v2-sregTM predicts that Hf3AlC2 MAX phase has a D(E) averaged from about 0.4 eV below to about 0.4 eV above EF of 0.246 states/eV per atom.
DFT-r2SCAN predicts that Ta4W3Ir (Pmmm) has a D(E) averaged from about 0.4 eV below to about 0.4 eV above EF of 0.490 states/eV per atom.
HSE12s gives Mo substituting for Pt in A15 Nb3Pt (Pm-3n) (1 in 8) a D(E) averaged from about 0.4 eV below to about 0.4 eV above EF of 0.778 states/eV per atom.
DFT (LDA) gives a neutral V_Ag center (site 2 of 9) in Ag9Cu3Sn4 (Pm) (32-atom cell) (remark: doubtful: the k-mesh, or the interpolation on it, may be too coarse) a D(E) averaged from about 0.4 eV below to about 0.4 eV above EF of 0.303 states/eV per atom.
DFT-HSE06 predicts that a Ba_Ti center in rock-salt titanium mononitride (Fm-3m) (1 in 27) has a D(E) averaged from about 0.4 eV below to about 0.4 eV above EF of 0.302 states/eV per atom.
DFT-HSE06 predicts that Ba3Cu3Si2 (R-3m) has a D(E) averaged from about 0.4 eV below to about 0.4 eV above EF of 0.345 states/eV per atom.
DFT-HSE06 gives SrMgCu2 (P63/mmc) a D(E) averaged from about 0.4 eV below to about 0.4 eV above EF of 0.399 states/eV per atom.
MS0 gives a Sr_La center (10-fold site) in La3Ir2 (R-3) (11.1% Sr) a D(E) averaged from about 0.4 eV below to about 0.4 eV above EF of 0.662 states/eV per atom.
DFT-PBEsol predicts that a Zn_In center in InGa2BAs4 (R3m) (1 in 4) has a D(E) averaged from about 0.4 eV below to about 0.4 eV above EF of 0.109 states/eV per atom.
r²SCAN+SOC gives a neutral Ti_Hf center (site 3 of 3) in Hf5TiN6 (P2/m) (24-atom cell) a D(E) averaged from about 0.4 eV below to about 0.4 eV above EF of 0.342 states/eV per atom.
optPBE-vdW gives Ti3Ta4SiC4 (P3m1) a D(E) averaged from about 0.4 eV below to about 0.4 eV above EF of 0.494 states/eV per atom.
MS-PBEl gives a neutral Te vacancy (site 4 of 7) in Zr3TiSeTe7 (P3m1) (36-atom cell) a D(E) averaged from about 0.4 eV below to about 0.4 eV above EF of 0.479 states/eV per atom.
DFT-HSE06 gives Cd substituting for Nb in Nb3Ir (Pm-3n) (1 in 24) a D(E) averaged from about 0.4 eV below to about 0.4 eV above EF of 0.454 states/eV per atom.
DFT-r2SCAN predicts that a Zr_In center (6-fold site) in Pt2In3 (P-3m1) (1 in 18) has a D(E) averaged from about 0.4 eV below to about 0.4 eV above EF of 0.268 states/eV per atom.
DFT-PBEsol predicts that Pb substituting for Nb in D022 NbAl3 (I4/mmm) (1 in 9) has a D(E) averaged from about 0.4 eV below to about 0.4 eV above EF of 0.296 states/eV per atom.
DFT-HSE06 gives TaNbWMo (Cmm2) a D(E) averaged from about 0.4 eV below to about 0.4 eV above EF of 0.582 states/eV per atom.
DFT-r2SCAN predicts that Al27Cu2Ni16 (R3m) (far pair) has a D(E) averaged from about 0.4 eV below to about 0.4 eV above EF of 0.237 states/eV per atom and a pairwise interaction energy ΔE_int (positive = repulsive) of 0.005 eV.
DFT-HSE06 gives an Ir_Nb center (7-fold site) in Nb5Te4 (I4/m) (1 in 15) a D(E) averaged from about 0.4 eV below to about 0.4 eV above EF of 0.430 states/eV per atom.
DFT (LDA) gives a La_Ti center in δ′-dititanium nitride (I41/amd) (1 in 20) a D(E) averaged from about 0.4 eV below to about 0.4 eV above EF of 0.586 states/eV per atom.
DFT-HSE06 predicts that ScPt6Al (P4/mmm) has a D(E) averaged from about 0.4 eV below to about 0.4 eV above EF of 0.461 states/eV per atom.
DFT-PBEsol predicts that a Mo_Zr center (14-fold site) in Zr3GeN (Cmcm) (1 in 18) has a D(E) averaged from about 0.4 eV below to about 0.4 eV above EF of 0.460 states/eV per atom.
DFT-HSE06 predicts that a neutral Al_i center in ScPtAl (Pnma) (24-atom cell) has a D(E) averaged from about 0.4 eV below to about 0.4 eV above EF of 0.385 states/eV per atom.
HSE12s predicts that Hf substituting for Nb (12-fold site) in Nb5Se4 (I4/m) (1 in 15) has a D(E) averaged from about 0.4 eV below to about 0.4 eV above EF of 0.422 states/eV per atom.
DFT-PBEsol gives a Se_S center (3-fold site) in Hf5S8 (R-3m) (1 in 16) a D(E) averaged from about 0.4 eV below to about 0.4 eV above EF of 0.317 states/eV per atom.
DFT (LDA) predicts that a neutral V_Zr center in Zr3InB (Pm-3m) (35-atom cell) has a D(E) averaged from about 0.4 eV below to about 0.4 eV above EF of 0.620 states/eV per atom.
r²SCAN+SOC predicts that B2 ScAu has a D(E) averaged from about 0.4 eV below to about 0.4 eV above EF of 0.706 states/eV per atom.
DFT-r2SCAN gives a Sn_As center (next to 1 Ga and 3 In) in ordered In2.5Ga0.5N2As (P1) (1 in 4) a D(E) averaged from about 0.4 eV below to about 0.4 eV above EF of 0.072 states/eV per atom.
vdW-DF-cx gives Nb3In (P4/mmm) a D(E) averaged from about 0.4 eV below to about 0.4 eV above EF of 0.679 states/eV per atom.
DFT-r2SCAN predicts that Mn substituting for Cr in TaCr2 (Fd-3m) (1 in 16) has a D(E) averaged from about 0.4 eV below to about 0.4 eV above EF of 1.021 states/eV per atom.
DFT-HSE06 gives a neutral W vacancy (next to 4 Ta and 4 W) in TiTaW2 (F-43m) (32-atom cell) a D(E) averaged from about 0.4 eV below to about 0.4 eV above EF of 0.753 states/eV per atom.
optB88-vdW predicts that a neutral V_Pd center (site 1 of 2) in Ba8Pt2Pd3 (C2/m) (26-atom cell) has a D(E) averaged from about 0.4 eV below to about 0.4 eV above EF of 0.552 states/eV per atom.
DFT-PBEsol gives BaAu3Ge (P4/nmm) a D(E) averaged from about 0.4 eV below to about 0.4 eV above EF of 0.378 states/eV per atom.